Within r²SCAN+rVV10, LaCBr (space group C2/m, no. 12) is found to have a mass density of 5.08 g/cm^3, a formation energy ΔEcp relative to the most competing phases of 25 meV/atom, an energy of cohesion of 5.79 eV per atom and a D(EF) of 0.37 per eV per atom.
KNO₂ (space group P2₁/c, no. 14) was studied in r2SCAN meta-GGA, where its mass density equals 2.01 g/cm^3, its formation energy ΔEcp relative to the most competing phases equals 16 meV/atom and its energy of cohesion equals 3.81 eV per atom. Experiment gives KNO2 (phase not stated) a density of 1915 kg/m³ (298 K).
Lu2MgTe4 (space group Fd-3m) was studied in r²SCAN+rVV10, where its mass density equals 6.29 g/cm^3, its formation energy ΔEcp relative to the most competing phases equals 4 meV/atom and its energy of cohesion equals 4.40 eV per atom.
Within r2SCAN meta-GGA, K₃VO₄·2H₂O (space group I-42d, no. 122) is found to have a mass density of 2.36 g/cm^3, a formation energy ΔEcp relative to the most competing phases of 11 meV/atom and an energy of cohesion of 4.21 eV per atom.
cubic Laves phase ThRu₂ was studied in r2SCAN meta-GGA, where its mass density equals 12.94 g/cm^3, its formation energy ΔEcp relative to the most competing phases equals 57 meV/atom, its energy of cohesion equals 6.47 eV per atom and its D(EF) equals 1.24 per eV per atom.
Ba₂CdCl₂F₄ (space group Ccce, no. 68) was studied in r²SCAN+rVV10, where its mass density equals 5.02 g/cm^3 and its energy of cohesion equals 4.58 eV per atom.
CdPbAs₄P₁₀ (space group Pnma, no. 62) was studied in r2SCAN meta-GGA, where its mass density equals 3.98 g/cm^3, its formation energy ΔEcp relative to the most competing phases equals 20 meV/atom and its energy of cohesion equals 3.14 eV per atom.
LiMgPtSn (space group F-43m, no. 216) was studied in r²SCAN+rVV10, where its mass density equals 8.67 g/cm^3, its formation energy ΔEcp relative to the most competing phases equals -47 meV/atom, its energy of cohesion equals 3.96 eV per atom and its D(EF) equals 0.26 per eV per atom.
Cd(IO₃)₂ (space group C2/c, no. 15) was studied in r2SCAN meta-GGA, where its mass density equals 5.64 g/cm^3, its formation energy ΔEcp relative to the most competing phases equals 34 meV/atom and its energy of cohesion equals 2.85 eV per atom. Experiment gives Cd(IO3)2 (phase not stated) a density of 6.48 g/cm³ (298 K).
Ta₅Si₂Sb (space group I4/mcm, no. 140) was studied in r²SCAN+rVV10, where its mass density equals 13.47 g/cm^3, its formation energy ΔEcp relative to the most competing phases equals 64 meV/atom, its energy of cohesion equals 7.23 eV per atom and its D(EF) equals 0.44 per eV per atom.
B2 RuSi was studied in DFT (PBE), where its mass density equals 8.47 g/cm^3, its formation energy ΔEcp relative to the most competing phases equals 7 meV/atom, its energy of cohesion equals 6.29 eV per atom and its D(EF) equals 0.14 per eV per atom. Measurements on it find a density of 8.5 g/cm³ (β, B2).
Ba(OH)I (space group Pnma) was studied in r²SCAN+rVV10, where its mass density equals 4.75 g/cm^3, its formation energy ΔEcp relative to the most competing phases equals -66 meV/atom and its energy of cohesion equals 4.31 eV per atom.
Li2TiCl6 (space group C2/m) was studied in vdW-DF-cx, where its mass density equals 2.36 g/cm^3.
ordered Ba₀.₂Sr₀.₈O (space group C2/m, no. 12) was studied in r2SCAN meta-GGA, where its mass density equals 5.24 g/cm^3 and its energy of cohesion equals 5.26 eV per atom.
BaCo₂Ge₂ (space group I4/mmm, no. 139) was studied in r2SCAN meta-GGA, where its mass density equals 6.79 g/cm^3 and its D(EF) equals 0.30 per eV per atom.
Within r2SCAN meta-GGA, Y₂NiIr (space group Fm-3m, no. 225) is found to have a mass density of 9.09 g/cm^3, a formation energy ΔEcp relative to the most competing phases of 39 meV/atom, an energy of cohesion of 5.64 eV per atom and a D(EF) of 0.53 per eV per atom.
ErLuCl6 (space group C2/c) was studied in r²SCAN+rVV10, where its mass density equals 3.95 g/cm^3 and its formation energy ΔEcp relative to the most competing phases equals 7 meV/atom.
Within r²SCAN+rVV10, BeNiF₆ (space group P2₁/c, no. 14) is found to have a mass density of 3.71 g/cm^3, a formation energy ΔEcp relative to the most competing phases of 7 meV/atom and an energy of cohesion of 4.09 eV per atom.
Ba₂IrAu (space group Fm-3m, no. 225) was studied in DFT (PBE), where its mass density equals 9.49 g/cm^3, its formation energy ΔEcp relative to the most competing phases equals 128 meV/atom, its energy of cohesion equals 3.81 eV per atom and its D(EF) equals 0.17 per eV per atom.
V₆O₂N (space group P-31m, no. 162) was studied in r2SCAN meta-GGA, where its mass density equals 6.18 g/cm^3, its energy of cohesion equals 5.57 eV per atom and its D(EF) equals 0.747 per eV per atom.
Within r2SCAN meta-GGA, GdNiAl₂ (space group Cmcm, no. 63) is found to have a mass density of 6.22 g/cm^3, a formation energy ΔEcp relative to the most competing phases of -25 meV/atom, an energy of cohesion of 4.60 eV per atom and a D(EF) of 0.45 per eV per atom.
NaLuO₂ (space group P-3m1, no. 164) was studied in DFT (PBEsol), where its mass density equals 7.10 g/cm^3.
CsHf₂N₃ (space group P6₃/mmc, no. 194) was studied in r²SCAN+rVV10, where its mass density equals 9.75 g/cm^3 and its energy of cohesion equals 6.32 eV per atom.
Tl₂SrXeS₂ (space group R-3m, no. 166) was studied in r²SCAN+rVV10, where its mass density equals 5.52 g/cm^3, its formation energy ΔEcp relative to the most competing phases equals 28 meV/atom and its energy of cohesion equals 3.16 eV per atom.
Within r²SCAN+U, α-NaMnO2 (space group C2/m) is found to have a mass density of 4.23 g/cm^3 and a formation energy ΔEcp relative to the most competing phases of -70 meV/atom. In experiments on NaMnO2 (β, Pmmn), the density is 4.2 g/cm³.
Within r2SCAN meta-GGA, CaLaPtGe (space group Amm2, no. 38) is found to have a mass density of 7.37 g/cm^3, an energy of cohesion of 4.86 eV per atom and a D(EF) of 0.781 per eV per atom.
Within r2SCAN meta-GGA, CaThSc₂Si₂ (space group P4/nmm, no. 129) is found to have a mass density of 4.79 g/cm^3, a formation energy ΔEcp relative to the most competing phases of 60 meV/atom, an energy of cohesion of 4.83 eV per atom and a D(EF) of 0.68 per eV per atom.
Ta₂AsSe₂ (space group R3m, no. 160) was studied in r²SCAN+D4, where its mass density equals 9.79 g/cm^3 and its D(EF) equals 0.38 per eV per atom.
PdS₆Br₂ (space group P2₁/c, no. 14) was studied in vdW-DF-cx, where its mass density equals 2.92 g/cm^3.
Within DFT (PBE), MoSiB (space group Cmcm, no. 63) is found to have a mass density of 6.74 g/cm^3, an energy of cohesion of 6.02 eV per atom and a D(EF) of 0.45 per eV per atom.
Within r2SCAN meta-GGA, Fe2TiGa (space group Fm-3m) is found to have a mass density of 7.19 g/cm^3, a formation energy ΔEcp relative to the most competing phases of 103 meV/atom, an energy of cohesion of 4.40 eV per atom and a D(EF) of 1.41 per eV per atom.
Within r2SCAN meta-GGA, SmCu4Al8 (space group I4/mmm) is found to have a mass density of 5.25 g/cm^3, a formation energy ΔEcp relative to the most competing phases of -8 meV/atom and a D(EF) of 0.24 per eV per atom.